DFT results

## substrate-free HfO2 film with a thickness of 4 cation layers, cut parallel to the (001) plane of the polar Pca21 crystal, polar c axis, coverage of 2 H2O per 26 Å² on each face
r2SCAN+rVV10 results
remark: the same calculation in HSE06 missed its lab check; it may have no barrier to the lower form; sensitive to the arrangement of H; only metastable; the k-mesh can miss a band edge
ionisation energy from the bulk band edge (polarisation's positive face): 4.58 eV
IP (bulk VBM, P⁻ surface): 5.30 eV

## substrate-free ZrO2 film 6 cation layers thick, cut parallel to the (110) plane of the tetragonal P42/nmc crystal, Miller indices based on a 3.6 × 3.6 × 5.2 Å unit cell, each surface carrying 1 extra O in peroxide form per 26 Å² cell
r2SCAN+rVV10 results
remark: not checked against measurements; it may have no barrier to the lower form; only metastable; the k-mesh can miss a band edge
ionisation energy (mean of both faces): 7.26 eV
electron affinity referenced to the mean vacuum level of the two surfaces: 3.51 eV
calculated band gap E_g (counting any surface states): 3.75 eV

## substrate-free Hf0.5Zr0.5O2 film with a thickness of 5 cation layers, cut parallel to the (111) plane of the polar Pca21 crystal, unpassivated surfaces, -1.5% equibiaxial strain, polar direction c, Hf and Zr ordered in alternate layers
one-shot HSE06 on r2SCAN+rVV10 orbitals and geometries results
remark: this method missed its lab check; the k-mesh can miss a band edge
ionisation energy from the bulk band edge (polarisation's positive face): 7.06 eV
IP (bulk VBM, P⁻ surface): 9.22 eV